Crystal	Symmetry	Theory	Result
NbMoS4	Pm	r²SCAN+rVV10	hole effective mass along the b axis 0.74 m_0; m*h,a 0.75 m_0; effective mass of holes along c* 9.8 m_0
trigonal NaLi2YSb2	P-3m1, no. 164	r2SCAN	mh* (ab plane) 0.66 m_0; hole effective mass along c 0.10 m_0
monoclinic Na3EuF7	Cm, no. 8	r2SCAN	m*h,a 4.0 m_0; hole effective mass along the b axis 4.8 m_0; effective mass of holes along c* 15 m_0
monoclinic lithium hexatitanate	C2/m, no. 12	r2SCAN	hole effective mass along the b axis 7.5 m_0; effective mass of holes at 3° to the c-axis 9.4 m_0; hole effective mass mh* at 3° from the (100) normal 39 m_0
Mg3(TeO3)2Cl2	C2/m	r²SCAN+rVV10	hole eff. mass (8° from [101]) 1.3 m_0; hole effective mass along the b axis 8.3 m_0; hole eff. mass (4° from [10−1]) 11 m_0
orthorhombic Sr2YCu2MnO7	Ima2, no. 46	r²SCAN+U	hole effective mass along the b axis 0.43 m_0; hole effective mass along c 0.44 m_0; m*h,a 47 m_0
rhombohedral rubidium hexafluoroantimonate	R-3, no. 148	r2SCAN	mh* (ab plane) 23 m_0; hole effective mass along c 42 m_0
tetragonal Rb4InSbBr12	P4/mmm, no. 123	r²SCAN+rVV10	mh* (ab plane) 0.99 m_0